Simulation summary

crystal & system & method & remark & result \\
\hline
rutile-phase TiO$_2$ with 1 substitutional Ge on the Ti sublattice per 8-formula-unit supercell & (110) film, -2% epitaxial strain, C2/m structure & r2SCAN+rVV10 & not checked against measurements; for one orientation of the dopants & theoretical band gap E$_g$ 2.32 eV \\
t-HfO$_2$:Gd (P42/nmc) with 6.25% Gd on the cation sublattice and 1.56% charge-compensating V_O on the O sublattice & in-plane lattice fixed to the polar phase's (001) plane at -3% biaxial strain, most stable orientation of this phase, one Hf$_{30}$Gd$_2$O$_{63}$ special quasirandom structure & r2SCAN+rVV10 & not checked against measurements; 4f levels left out & theoretical band gap E$_g$ (counting any defect levels) 4.63 eV \\
wurtzite AlN with Li on 12.5% of the cation sites and Ta on 12.5% of the cation sites & stress-free, one quasi-random Al36Li6Ta6N48 cell & DFT (PBEsol) & the same calculation in HSE06 missed its lab check & theoretical band gap E$_g$ (counting any defect levels) 0.23 eV \\
Ti-alloyed polar Pca2₁ Hf$_{0.5}$Zr$_{0.5}$O$_2$ with Ti on 6.25% of cation sites & film orientation (001), biaxial strain -1%, one Hf$_{15}$Zr$_{15}$Ti$_2$O$_{64}$ SQS, switching path: uniform, via tetragonal & HSE06 on r2SCAN+rVV10 geometries & - & theoretical band gap E$_g$ (at the transition state) 4.89 eV \\